crystal & space group & system & method & work function [eV] \\
\hline
Lu2Cr2C3 & C2/m & (100) surface, ending in C over Lu & r2SCAN meta-GGA & 4.71 \\
VCr2AlB4 & Pmmm & (010) surface, ending in AlB4 over VCr2 & r2SCAN meta-GGA & 4.94 \\
CuNiSb$_2$ & P$\bar{3}$m1 & (0001) facet, top layer a half-occupied layer of Cu, then Sb & r2SCAN meta-GGA & 4.16 \\
Nb3P & I-4 & (100) surface, ending in Nb over P and Nb & r2SCAN meta-GGA & 3.80 \\
MnScSi$_2$ & Pbam & (001) facet, top layer 4 Si, then 2 Si & r2SCAN meta-GGA & 4.91 \\
Nb$_2$CaO$_4$ & Pbcm & (110) facet, top layer 2 Nb, then 4 O and Ca & r2SCAN meta-GGA & 3.44 \\
La2Mg4RhIr & Amm2 & (100) surface, ending in half a plane of Mg over Mg and LaIr & r2SCAN meta-GGA & 3.27 \\
AlPdCa & Pbcm & (010) facet, top layer Ca, then Pd & r2SCAN meta-GGA & 2.85 \\
CuSn2As3 & Cc & (11-1) surface, ending in half a plane of CuSn over As & r2SCAN+rVV10 & 4.84 \\
perovskite LaPdO3 & - & (100) surface, ending in 2 O over La & r2SCAN meta-GGA & 5.32 \\
Co$_7$Sm$_2$B$_3$ & P6/mmm & (10$\bar{1}$0) facet, top layer CoB$_3$, then 8 Co & r2SCAN meta-GGA & 5.04 \\
Zr$_5$HfC$_6$ & C2/m & (131) facet, top layer Zr5HfC6, then Zr5HfC6 & r2SCAN meta-GGA & 4.06 \\
Pd$_2$La$_2$AsPO$_2$ & P4mm & (100) facet, top layer LaPdAsO, then LaPdPO & r2SCAN meta-GGA & 3.64 \\
GaCu$_3$La$_2$ & Fmmm & (001) facet, top layer 2 La, then CuGa & r2SCAN meta-GGA & 2.62 \\
RhRuBaGe$_2$ & I$\bar{4}$m2 & (101) facet, top layer Ge, then Rh & r2SCAN meta-GGA & 4.15 \\
In$_9$Ni$_4$Pr$_{11}$ & Cmmm & (110) facet, top layer a half-occupied layer of Pr, then PrIn & r2SCAN meta-GGA & 3.04 \\
spinel Ni$_3$O$_4$ & - & (111) facet, top layer a half-occupied layer of Ni, then Ni and 4 O & r2SCAN meta-GGA & 4.35 \\
cubic Ti$_2$C & - & (111) facet, top layer 4 Ti, then 3 C & r2SCAN meta-GGA & 4.66 \\
Fe$_2$Si & P$\bar{6}$2m & (11$\bar{2}$1) facet, top layer FeSi, then 3 Fe & r2SCAN meta-GGA & 4.67 \\
InMgY & P$\bar{6}$2m & (0001) facet, top layer Mg$_3$In$_2$, then Y$_3$In & r2SCAN meta-GGA & 3.88 \\
Pt$_2$MoSi$_3$ & Pmc2$_1$ & (001) facet, top layer 2 Si, then MoPt$_2$ & r2SCAN meta-GGA & 4.96 \\
LaMnIrSi2 & I-4m2 & (103) surface, ending in Mn over Si & r2SCAN meta-GGA & 3.36 \\
rock-salt YSb & Fm-3m & (110) surface, ending in half a plane of YSb over YSb & r2SCAN+rVV10 & 4.15 \\
Fe$_2$Ca$_2$Ge$_2$C & C2/m & (100) facet, top layer Ca, then C & r2SCAN meta-GGA & 2.47 \\